Computed values

formula	symmetry	system	functional	calculated VBM–CBM gap [eV]
Pb₃HfNb₂O₉	Cmmm	-3% biaxial strain in (001), no Poisson relaxation	WC	0.00